Computed values

## RbBiCdTe3 (Cmcm)
r2SCAN+rVV10 results
formation energy: -0.7 eV per atom

## NaSn₂As₂ (R-3m, no. 166)
rev-vdW-DF2 results
formation energy: -0.3 eV per atom

## Rb₃Fe₂Br₂Cl₇ (C2/m, no. 12)
r2SCAN+U+rVV10 results
formation energy: -1.5 eV per atom

## Li₆PdBr₈ (Pmmm, no. 47)
r2SCAN results
formation energy: -1.4 eV per atom

## Rb₃Co₂O₅ (Pm, no. 6)
r2SCAN+U results
formation energy: -1.4 eV per atom

## Y3GaI3 (P-31m)
PBE results
formation energy: -1.0 eV per atom

## Ni2VSe4 (Cm)
r2SCAN results
formation energy: -0.5 eV per atom

## CsMn₂Cl₆ (P2₁/m, no. 11)
r2SCAN+rVV10 results
formation energy: -1.7 eV per atom

## L12 HfIr₃
PBE results
formation energy: -0.8 eV per atom

## CdNi3S4 (Pm-3n)
r2SCAN results
formation energy: -0.3 eV per atom

## LiZr₂RuS₆ (R-3, no. 148)
r2SCAN+rVV10 results
formation energy: -1.4 eV per atom

## Cs₃LaI₆ (P4₂/m, no. 84)
r2SCAN+rVV10 results
formation energy: -1.8 eV per atom